Simulation summary

When Ba₂BiO₆Pb (C2/m) is calculated with revPBE, the heat of formation is -1.60 eV/atom. We ran MACE-MPA-0 (machine-learned potential) on Ba2HfTaO6 (P4/mmm) and found that its heat of formation is -3.25 eV/atom. We ran TPSS on Mn₃O₆Te (R3̄) (remark: not the ground state; doubtful: it includes the strain energy of another functional's geometry) and found that its heat of formation is -1.33 eV/atom. When PtSe (P6₃/mmc) is calculated with vdW-DF-cx (remark: doubtful: it includes the strain energy of another functional's geometry), the heat of formation is -0.04 eV/atom. We ran DFT (PBEsol) on CdMg₄O₆Zn (P3̄m1) and found that its heat of formation is -2.27 eV/atom. We ran DFT (LDA) on MoNbSSeTe₂ (P3m1) (remark: doubtful: it includes the strain energy of another functional's geometry) and found that its heat of formation is -0.61 eV/atom. When BiMn₂O₆Sr (I4mm) (ferromagnetic) is calculated with DFT (LDA), the heat of formation is -2.14 eV/atom. We ran DFT (PBEsol) on Au₄Cu₅Sn₃ (P3m1) and found that its heat of formation is 0.02 eV/atom. We ran DFT (PBE) on InZn₂Zr (P4/mmm) and found that its heat of formation is -0.30 eV/atom. We ran PET-OMAD-S (machine-learned potential) on MoPb2 (P6222) and found that its heat of formation is 0.68 eV/atom. We ran revPBE on Sc2Ru3Cu3C2 (Pmmm) (remark: doubtful: it includes the strain energy of another functional's geometry) and found that its heat of formation is -0.07 eV/atom. We ran PBE+U on CrHg₂O₃ (C2/c) and found that its heat of formation is -1.21 eV/atom.